We ran r2SCAN+U on tricalcium uranate [P2$_{1}$/c, #14] and found that its mass density is 5.34 g/cc and its decomposition energy ΔE$_{d}$ (compound minus competing phases) is 25 meV atom⁻¹. When Na$_{2}$InAlSe$_{4}$ [I$\bar{4}$, #82] is calculated with r2SCAN+rVV10, the mass density is 3.81 g/cc, the decomposition energy ΔE$_{d}$ (compound minus competing phases) is 21 meV atom⁻¹ and the atomisation energy per atom is 3.52 eV/atom. When NbCoAs [Pnma, #62] is calculated with GGA-PBE, the mass density is 8.91 g/cc, the decomposition energy ΔE$_{d}$ (compound minus competing phases) is -63 meV atom⁻¹, the atomisation energy per atom is 5.52 eV/atom and the electronic density of states at the Fermi level N(E$_{F}$) is 0.82 per eV per atom. We ran r2SCAN+U on MnFe$_{2}$GeO$_{6}$ [R3, #146] and found that its mass density is 5.46 g/cc and its decomposition energy ΔE$_{d}$ (compound minus competing phases) is 36 meV atom⁻¹. When Rb3Na2Y5O10 [P-1] is calculated with r²SCAN, the mass density is 4.67 g/cc and the atomisation energy per atom is 5.62 eV/atom. We ran r2SCAN+U on CaVSiO$_{5}$ [C2/c, #15] and found that its mass density is 3.68 g/cc and its decomposition energy ΔE$_{d}$ (compound minus competing phases) is -13 meV atom⁻¹. We ran r2SCAN+rVV10 on La$_{3}$ZrSb$_{5}$ [P6$_{3}$/mcm, #193] and found that its mass density is 7.24 g/cc, its decomposition energy ΔE$_{d}$ (compound minus competing phases) is -16 meV atom⁻¹, its atomisation energy per atom is 4.88 eV/atom and its electronic density of states at the Fermi level N(E$_{F}$) is 0.35 per eV per atom. We ran GGA-PBE on Zr$_{2}$CH$_{2}$ [P$\bar{3}$m1, #164] and found that its mass density is 6.07 g/cc, its atomisation energy per atom is 5.77 eV/atom and its electronic density of states at the Fermi level N(E$_{F}$) is 0.14 per eV per atom. When Ta$_{5}$S$_{2}$ [I4/mmm, #139] is calculated with r2SCAN+rVV10, the mass density is 13.54 g/cc, the atomisation energy per atom is 7.44 eV/atom and the electronic density of states at the Fermi level N(E$_{F}$) is 0.397 per eV per atom. We ran r²SCAN on GdB$_{9}$ [P4/mmm, #123] and found that its mass density is 4.01 g/cc, its decomposition energy ΔE$_{d}$ (compound minus competing phases) is 40 meV atom⁻¹, its atomisation energy per atom is 6.28 eV/atom and its electronic density of states at the Fermi level N(E$_{F}$) is 0.04 per eV per atom. When Pb4SBr6 [Imm2] is calculated with r2SCAN+rVV10, the mass density is 6.64 g/cc, the decomposition energy ΔE$_{d}$ (compound minus competing phases) is 24 meV atom⁻¹ and the atomisation energy per atom is 3.18 eV/atom. We ran GGA-PBE on Cs2Ni3Se4 [Fmmm] and found that its mass density is 4.90 g/cc, its decomposition energy ΔE$_{d}$ (compound minus competing phases) is -70 meV atom⁻¹ and its atomisation energy per atom is 3.57 eV/atom. We ran r2SCAN+rVV10 on La$_{3}$U$_{2}$Sb$_{4}$ [P6$_{3}$/mcm, #193] and found that its mass density is 8.47 g/cc, its decomposition energy ΔE$_{d}$ (compound minus competing phases) is 183 meV atom⁻¹, its atomisation energy per atom is 4.96 eV/atom and its electronic density of states at the Fermi level N(E$_{F}$) is 0.64 per eV per atom. We ran r2SCAN+rVV10 on Tl2Lu3AsTe4 [R-3m] and found that its mass density is 8.24 g/cc, its decomposition energy ΔE$_{d}$ (compound minus competing phases) is 21 meV atom⁻¹ and its atomisation energy per atom is 4.38 eV/atom. When CoAuTe$_{4}$ [P2/m, #10] is calculated with r²SCAN, the mass density is 8.07 g/cc, the decomposition energy ΔE$_{d}$ (compound minus competing phases) is -2 meV atom⁻¹, the atomisation energy per atom is 3.00 eV/atom and the electronic density of states at the Fermi level N(E$_{F}$) is 0.20 per eV per atom. We ran r²SCAN on bismuth(III) oxide [P$\bar{3}$m1, #164] and found that its mass density is 10.10 g/cc, its decomposition energy ΔE$_{d}$ (compound minus competing phases) is 103 meV atom⁻¹ and its atomisation energy per atom is 3.80 eV/atom. When Bi2O3 (P21/c) is measured, the cohesive energy is 1735.6 kJ/mol (298.15 K, enthalpy of atomisation at 298 K). When Bi2O3 (α (bismite), P21/c) is measured, the density is 9.371 g/cm³ (X-ray).